Computed values

| Compound | Space group | System | Method | Remark | Result |
|---|---|---|---|---|---|
| rutile (titanium dioxide) | - | Pd incorporated on the Ti sublattice, charge -2, spin 1, about D2h symmetry, nucleus: Pd with 6 O at 2.10 to 2.16 Å, part of the defect and with the most spin | r2SCAN on HSE06 geometries | transition-metal guests' couplings missed their lab check; the orbital term is left out, and may be large | Pd-105 anisotropic hf coupling b (A_parallel = a_iso + 2b) 3.00 MHz |
| Cl on O's site in amorphous In-Ga oxide (In:Ga = 2:1) | - | at an O site originally bonded to Ga at 1.86 Å, Ga at 1.94 Å, In at 2.26 Å | HISS | a learned potential made the glass; not checked against measurements; one site in one model; includes a lasting rearrangement of the glass | Fermi level, counted upwards from the conduction band minimum, at which the ion takes two electrons and parts into a neutral O vacancy and a distant ion (charge +1) 0.89 eV |
| hydroxylated (-111) surface of monoclinic ZrO₂ with 4.5 bridging OH groups per nm² | - | band of the bend of OH bonded to Hf and Zr (mixed with the Hf-O stretch of OH bonded to Hf and Zr; the lower in wavenumber of 2 such; one mode per cell) at the reacting site after the step O-H* + HfCl4 → O-HfCl3* + HCl, 1.3 nm² cell | rev-vdW-DF2 | such values missed their lab check in r2SCAN+rVV10; the product may have lower forms | harmonic frequency ω 473 cm-1 |
| H_i near the interfaces of Hf₀.₅Zr₀.₅O₂ with a SiO₂ interlayer on Si(001) | - | 0.7 Å into the amorphous SiO2 from interface 2, the first interface of SiO2 with Hf0.5Zr0.5O2, bonded to 1 O at charge +1, bonded to 1 Si at charge -1, Fermi level at the VBM of Si, against H2 molecules | hybrid DFT (HSE06) | one site in one model; not checked against measurements | formation energy of the defect with charge q = +1 -0.45 eV |
| gaseous IrF3 | - | name: iridium trifluoride | binary-encounter-Bethe (BEB) theory on G0W0 levels//ωB97X-D3(BJ) | not checked against measurements | total electron impact ionisation cross-section at 100 eV 9.10 Å²; total electron impact ionisation cross-section at 200 eV 8.11 Å²; total electron impact ionisation cross-section at 500 eV 5.26 Å²; total electron impact ionisation cross-section at 1000 eV 3.33 Å² |
| zinc-blende InAs | F-43m | Cd on In's site, charge -1, no free-carrier scattering, 1e20 defects/cm³ | PBEsol (partly with r2SCAN force constants) + T-matrix and Boltzmann transport | the same calculation in r2SCAN missed its lab check on dopants that give free carriers; the defect's scattering is probably a little low; the host's gap nearly or wholly closes in this functional | lattice thermal conductivity κ_L at 300 K for a boundary mean free path of 20 nm 2.94 W/mK; lattice thermal conductivity κ_L at 300 K for a boundary mean free path of 100 nm 6.06 W/mK; lattice thermal conductivity κ_L at 300 K for a boundary mean free path of 1000 nm 11.8 W/mK |
| GaN (wurtzite), Li content 16.7% and Ta content 16.7% of cation sites | - | stress-free, one quasi-random Ga32Li8Ta8N48 cell, lowest unconstrained path found for polarization reversal in 48 formula units | r2SCAN+rVV10 | not checked against measurements | barrier height for polarization switching 66.5 meV per formula unit |
| reaction Ta(NH3)(Cp)* → Ta(NH2)(Cp)* + H* on N-terminated ε-TaN(10-11) | - | - | rev-vdW-DF2 | this method missed its lab check; the barrier may be far too high, as the path may not begin at the reactant's lowest pose | activation energy from the adsorbed reactant 0.88 eV |
| amorphous In-Ga oxide (In:Ga = 3:1) | - | O atom (bonded to 2 In and 1 Ga; 3.89 Å from the defect) at interstitial H (charge +1; as a hydroxyl; nearest metals Ga at 2.2 Å, In at 2.6 Å, In at 2.6 Å, In at 2.7 Å and In at 2.7 Å) | DFT (r2SCAN) | such values missed their lab check; a learned potential made the glass | ¹⁷O C_Q 3.98 MHz; η_Q 0.59 |
| orthorhombic-phase (100) Hf₀.₅Zr₀.₅O₂ on top of a-SiO₂ | - | Zr atom (bonded to 6 O at 2.04 to 2.26 Å; 2.3 Å from the defect's centre; 4.0 Å into the orthorhombic Hf0.5Zr0.5O2 from the interface) at an O vacancy (charge +2; 4.5 Å into the orthorhombic Hf0.5Zr0.5O2 from the interface) in a stack | hybrid DFT (HSE06) | one small model of the interface; the alloy is an ordered stand-in | zirconium partial atomic charge (IAO scheme, ground state) 1.60 e |
| NH₄⁺-assisted Ge–Si cleavage by aqueous HF₂⁻ in the Ge(OH)₃-SiH₃ model of SiGe | - | 3 further explicit waters, etchant at 1 mol/L, its parts already together, associative path | ωB97M-V/C-PCM//B3LYP-D4 | this method missed its lab check | ΔG(separated reactants → reactant complex) at 25 °C 7.2 kJ mol⁻¹; first transition-state free energy referenced to the reactants at infinite separation (germanium–fluorine bond formation, 25 °C) 34.9 kJ mol⁻¹; free energy of the adduct intermediate relative to the isolated reactants at 25 °C 24.7 kJ mol⁻¹; free energy of the second transition state (Ge–Si bond breaking and 2 hydrogen transfers) with respect to the isolated reactants at 25 °C 166.7 kJ mol⁻¹; free energy of the product complex with respect to the isolated reactants at 25 °C 1.4 kJ mol⁻¹ |
| HfSiO4 | I41/amd | B on Si's site next to N on O's site, charge +3, spin 1/2, about C1 symmetry, nucleus: Hf with 8 O at 2.00 to 2.43 Å, 3.32 Å from the atom with the most spin | DD-PBE0 on HSE06 geometries | the isotropic part lacks core polarization | A_iso(¹⁷⁷Hf) 19.5 MHz; ¹⁷⁷Hf dipolar HFC A_dip (A∥ = A_iso + 2A_dip) 2.69 MHz |
| cubic strontium titanate | Pm-3m | Li incorporated on the Ti sublattice | DFT (r2SCAN) | this charge state isn't settled | Li site-projected magnetic moment inside the PAW augmentation sphere, defect charge 0 0.00 μ_B |
| bare wurtzite ZnO(10-10) surface | - | N atom (in C6H14N; bonded to 2 C, and to 2 Zn of the surface) of the adsorbed product of the step SiH3* → SiH2* + H* (earlier: SiH3(NiPr2) dissociates at its bond to NiPr2), coverage 0.75 per nm² | PBEsol ΔSCF on r2SCAN+rVV10 geometries | not checked against measurements; the product may have lower forms | N 1s XPS chemical shift vs. the N atom bonded to 2 C and Si in the free SiH₃(NiPr₂) molecule -0.96 eV |
| one Ta atom on free-standing pristine monolayer 1H-WSe2, at 4% biaxial tension | - | - | rev-vdW-DF2 on r2SCAN+rVV10 geometries | the same calculation in r2SCAN+rVV10 missed its lab check | E_b at the lowest-energy site, relative to the free atom (positive = bound) 5.70 eV |
| diplatinum silicide | I4/mmm | unsupported (112) film with a thickness of 1.43 nm, made, 7 atomic layers | RPBE on rescaled r2SCAN geometries | this method missed its lab check on elements' work functions | WF 5.10 eV |
| a-SiO₂ with 4.1 F atoms/nm² | - | etch step (*O)SiF3 + HF(g) + NH3(g) → *OH + NH3(g) + SiF4(g) (HF breaking the last Si-O back bond, with NH3 as the proton's relay; once the site has reacted with 2 HF), at the Si that starts bonded to F at 1.56, F at 1.57, F at 1.57 and O at 1.60 Å, whose 1.60 Å bond breaks, 1.45 nm² cell | r2SCAN+rVV10 | a proton is already shared or passed in the adsorbed state; one patch of a glass that a learned potential made; one site of one small amorphous model; the surface is metastable, as it has a lower form | ΔE_ZPE (coadsorption of both molecules, before reaction) 0.22 eV |
| orthorhombic Sb2Se3 | Pnma | interstitial C | r2SCAN+rVV10 with HSE06 band edges | a lower state may be missing | highest stable defect charge state 4 e; lowest thermodynamically stable charge state -2 e |
| o-hafnium oxide | Pca2₁ | complex of Sr incorporated on the Hf sublattice and an interstitial H atom, charge -1, C1 symmetry, local vibrational mode: the 2nd highest of 3, a bend or wag of H across its bond to O | RPBE at r2SCAN's lattice | the structure may be metastable in r2SCAN | harmonic frequency ω 953 cm-1 |
| amorphous In2O3 | - | O atom (neighbours In at 2.16 Å (which has 5 O), In at 2.17 Å (5 O), In at 2.21 Å (5 O), In at 2.22 Å (6 O)), defect-free, quenched sample 6, 1 eV broadening, energy scale calibrated to ZnO's measured peak | r2SCAN with a full core hole | not checked against measurements; a learned potential made the glass | maximum cross-section σ_max of the 1st of 4 O K-edge absorption peaks 1.28 Mb; X-ray absorption cross-section σ at the 2nd of 4 O K-edge peaks 0.78 Mb; O K-edge NEXAFS cross section at the 3rd of 4 maxima 0.65 Mb; O K-edge absorption cross section at the 4th of 4 peaks 0.33 Mb |
| the second transition state in the aqueous cleavage of the Si-N bond of Si(OPO(OH)2)(OH)2-NHSiH3 (a cluster model of nitride in phosphoric acid) by H2F3⁻ | - | 3 further explicit waters, etchant at 1 mol/L, associative path; at this point: Si-N breaks | ωB97M-V/SMD//B3LYP-D4 | - | Si(central)–N(leaving) Wiberg index 0.07; intrinsic atomic orbital partial charge on the central silicon atom 1.99 e; IAO charge on the leaving N -1.01 e |
| Ni₂Al₃ | P-3m1 | interstitial Br atom, another low site, Br next to 6 Al and 1 Ni, host Ni displaced off the lattice sites, 0.78 Å from the nearest ideal Ni site | PBEsol on rescaled r2SCAN geometries | not checked against measurements; the lowest interstitial has a host atom off its site, which may take a high barrier to reach | ΔE vs. r2SCAN ground-state site (Br coordinated by 7 Al, off-site host Ni), excl. ZPE 0.03 eV |
| amorphous GaZnO_x (Ga/Zn = 1/2) | - | Zn atom (bonded to 4 O; 3.32 Å from the defect) at an O vacancy (charge +2; the missing O was bonded to 4 Zn; nearest metals Zn at 1.9 Å, Zn at 2.1 Å, Zn at 2.4 Å, Zn at 3.0 Å and Zn at 3.3 Å) | DFT (r2SCAN) | such values missed their lab check; a learned potential made the glass | ⁶⁷Zn C_Q -18.6 MHz; η_Q 0.77 |
| amorphous InGaZnO_x (In/Ga/Zn molar ratio 2/1/3) | - | O atom (bonded to 2 In and 2 Zn; 3.29 Å from the defect) at an O vacancy holding one H (charge +1; as H on metal; the missing O was bonded to 2 In and 2 Zn; nearest metals Zn at 1.8 Å, In at 2.0 Å, In at 2.5 Å, Zn at 2.7 Å and In at 3.5 Å) | HSE06 on r2SCAN geometries | such values missed their lab check; a learned potential made the glass; the sign means little, as η is near 1 | ¹⁷O C_Q -1.95 MHz |